TaNb3Se8 in R-3m by r²SCAN+rVV10 => theoretical electronic band gap 0.00 eV
CrTiSb in #62 by r²SCAN => modulus of rigidity 46.0 GPa, tensile modulus 119 GPa, Poisson ratio (ν) 0.29, ρ_calc 6.71 g/cc, bulk modulus (K) 93.4 GPa, universal anisotropy index A^U 0.30
SnRh2Si in #59 by r²SCAN => cell volume per atom 16.4 Å³/atom
NiVAs in #62 by r²SCAN => elastic stiffness constant C11 238 GPa, elastic stiffness constant C12 101 GPa, elastic stiffness constant C13 92.8 GPa, elastic stiffness constant C22 232 GPa, elastic stiffness constant C23 125 GPa, elastic stiffness constant C33 279 GPa
AlAgSc in #187 by r²SCAN => Vzz(Sc) -2.29 ×10²¹ V/m², EFG asymmetry (Sc) 0.00, magnitude of CQ(Sc) 12.2 MHz, highest zero-field quadrupole resonance frequency of the Sc nuclei 2.61 MHz, Vzz(Ag) 12.1 ×10²¹ V/m², EFG asymmetry (Ag) 0.00
Mn(BF4)F in C2/c by HSE06 => theoretical Eg^dir 6.25 eV
CaTaBO5 in C2/c by r²SCAN => ρ_calc 5.86 g/cc
BiSn6Ir5 in #107 by r²SCAN => average interband contribution to Im(ε) in the 800–2500 nm range 24
Sc3C2 in #167 by r²SCAN => CIELAB lightness L* 69, a* value 1, CIE 1976 b* coordinate 6, C* value in CIELAB color space 6
MgCdS2 in Pna21 by r²SCAN => E_above_hull 11 meV atom⁻¹, cohesive energy 3.40 eV per atom, ρ_calc 3.48 g/cc
PtNiMo2 in #25 by r²SCAN => magnetic moment on the nickel atom 0.25 μB
PdMgP in #11 by r²SCAN => mean Bader atomic volume of magnesium 5.7 Å³, mean Bader atomic volume of palladium 19.1 Å³, mean Bader atomic volume of phosphorus 22.1 Å³